Computed values

## RbCu3O2 [P-3m1]
DFT-r2SCAN results
dNN(Cu–O): 1.83 angstrom
dNN(Rb–O): 3.29 angstrom

## K2Na2HgSb2 [No. 166]
r²SCAN+rVV10 results
dNN(Hg–Sb): 2.64 angstrom
dNN(Na–Sb): 3.34 angstrom
dNN(K–Sb): 3.45 angstrom